Computed values

Formula & System & Method & Remark & log10 of the per-bond transition state theory rate in s⁻¹ at 80 °C in 1 M etchant \\
\hline
oxidation of the Si-Si bond in the silicon cluster model Si(SiH$_{3}$)(OH)$_{2}$-SiH$_{3}$ by H$_{2}$O$_{2}$ in aqueous solution & reactants plus 3 explicit H2O, etchant conc. 1 M, multistep oxidative route & PBE0-D3(BJ)/SMD//B3LYP-D4 & this method missed its lab check; the change with temperature is unreliable & -0.4 \\
the aqueous cleavage of the Si-N bond of Si(OH)3-N(SiH3)2 (a cluster model of silicon nitride) by HF2⁻ & 3 further explicit waters, etchant at 1 mol/L, associative path & ωB97M-V/C-PCM//B3LYP-D4 & this method missed its lab check; the change with temperature is unreliable; ωB97M-V's Si-N barriers are far below those from measured etch rates & 0.6 \\